monoclinic La<sub>3</sub>Ag<sub>2</sub>In<sub>4</sub> in C2/m / DFT-r2SCAN / nearest-neighbour Ag–In distance: 2.84 Å / nearest-neighbour La–In distance: 3.28 Å / nearest-neighbour La–Ag distance: 3.33 Å
rhombohedral Rb<sub>2</sub>MnFe(CN)<sub>6</sub> in R-3m / DFT-r2SCAN / nearest-neighbour C–N distance: 1.17 Å / nearest-neighbour Fe–C distance: 1.87 Å / nearest-neighbour Mn–N distance: 2.19 Å / nearest-neighbour Rb–N distance: 3.52 Å
tetragonal Mg<sub>2</sub>Pd in I4/mcm / DFT-r2SCAN / nearest-neighbour Mg–Pd distance: 2.72 Å
CH8GaN in C2/c / r²SCAN+rVV10 / nearest-neighbour N–H distance: 1.02 Å / nearest-neighbour H–C distance: 1.09 Å / nearest-neighbour H–Ga distance: 1.56 Å
orthorhombic MgRuSi in Pnma / DFT-r2SCAN / nearest-neighbour Ru–Si distance: 2.37 Å / nearest-neighbour Mg–Si distance: 2.76 Å
triclinic BiSbCl<sub>6</sub> in P1 / r²SCAN+rVV10 / nearest-neighbour Sb–Cl distance: 2.37 Å / nearest-neighbour Bi–Cl distance: 2.54 Å
tetragonal Co<sub>2</sub>Ir<sub>6</sub>Ga in P4<sub>2</sub>/mnm / DFT-r2SCAN / nearest-neighbour spacing d(Ir–Ir): 2.63 Å / nearest-neighbour Co–Ir distance: 2.64 Å / nearest-neighbour Ir–Ga distance: 2.66 Å
orthorhombic Ru<sub>3</sub>Al<sub>2</sub>Si in Cmmm / DFT-r2SCAN / nearest-neighbour Ru–Si distance: 2.49 Å / nearest-neighbour Ru–Al distance: 2.56 Å